Computed values

ZnIn₄Ga (I422) by DFT (r2SCAN) => Zn 3d electron count per atom (filled states) 10, occupied Zn 3d band center relative to the Fermi level -7.77 eV, In 5s electron count per atom (filled states) 1.3, occupied In 5s band center relative to the Fermi level -4.57 eV, In 5p electron count per atom (filled states) 1.8, occupied In 5p band center relative to the Fermi level -3.70 eV
Au₃Zn₅ (C2/m) by DFT (r2SCAN) => Au 5d electron count per atom (filled states) 9.8, occupied Au 5d band center relative to the Fermi level -5.41 eV, Zn 3d electron count per atom (filled states) 10, occupied Zn 3d band center relative to the Fermi level -7.89 eV
CePaS₄ (I4₁/amd) by DFT (r2SCAN) => Ce 5d electron count per atom (filled states) 1.8, Ce 4f electron count per atom (filled states) 1.2, DOS-weighted average of E − E_VBM over occupied Ce 4f states -0.52 eV, Pa 6d electron count per atom (filled states) 2.5, Pa 5f electron count per atom (filled states) 1.7, DOS-weighted average of E − E_VBM over occupied Pa 5f states -2.63 eV
cubic LiZnSb by DFT (r2SCAN) => Zn 3d electron count per atom (filled states) 10, DOS-weighted average of E − E_VBM over occupied Zn 3d states -7.60 eV, Sb 5s electron count per atom (filled states) 1.7, DOS-weighted average of E − E_VBM over occupied Sb 5s states -9.73 eV, Sb 5p electron count per atom (filled states) 4.7, DOS-weighted average of E − E_VBM over occupied Sb 5p states -2.75 eV
Na₆UMo₄O₁₈ (P1̄) by DFT (r2SCAN) => U 6d electron count per atom (filled states) 1.7, DOS-weighted average of E − E_VBM over occupied U 6d states -3.24 eV, U 5f electron count per atom (filled states) 2.6, DOS-weighted average of E − E_VBM over occupied U 5f states -1.70 eV, Mo 4d electron count per atom (filled states) 3.4, DOS-weighted average of E − E_VBM over occupied Mo 4d states -3.32 eV
C₄H₁₆Cl₄CuN₆ (C2/c) by r²SCAN+rVV10 => Cu 3d electron count per atom (filled states) 9.4, DOS-weighted average of E − E_VBM over occupied Cu 3d states -1.95 eV, C 2p electron count per atom (filled states) 2.5, DOS-weighted average of E − E_VBM over occupied C 2p states -5.51 eV, N 2p electron count per atom (filled states) 3.9, DOS-weighted average of E − E_VBM over occupied N 2p states -5.30 eV
BaCa₂Cu (Cmcm) by DFT (r2SCAN) => Ba 5p electron count per atom (filled states) 6.0, occupied Ba 5p band center relative to the Fermi level -14.30 eV, Cu 3d electron count per atom (filled states) 9.9, occupied Cu 3d band center relative to the Fermi level -2.86 eV
SnGe₂As₄ (P4̄2m) by r²SCAN+rVV10 => As 4s electron count per atom (filled states) 1.7, DOS-weighted average of E − E_VBM over occupied As 4s states -10.44 eV, As 4p electron count per atom (filled states) 3.4, DOS-weighted average of E − E_VBM over occupied As 4p states -2.99 eV
Sc₃Rh₂Sn (P4/mmm) by DFT (r2SCAN) => Sn 5p electron count per atom (filled states) 3.0, occupied Sn 5p band center relative to the Fermi level -3.12 eV
KNpO₄ (P2₁/c) by DFT (r2SCAN) => O 2p electron count per atom (filled states) 4.4, DOS-weighted average of E − E_VBM over occupied O 2p states -2.24 eV
Hf4ZnN2 (Cmcm) by DFT (r2SCAN) => Hf 5d electron count per atom (filled states) 2.9, occupied Hf 5d band center relative to the Fermi level -2.75 eV, Zn 3d electron count per atom (filled states) 9.9, occupied Zn 3d band center relative to the Fermi level -7.65 eV, N 2p electron count per atom (filled states) 4.1, occupied N 2p band center relative to the Fermi level -5.33 eV
Pd₂V₃TeS₆ (P6̄2m) by DFT (r2SCAN) => Te 5p electron count per atom (filled states) 3.9, occupied Te 5p band center relative to the Fermi level -3.62 eV, S 3p electron count per atom (filled states) 4.4, occupied S 3p band center relative to the Fermi level -4.34 eV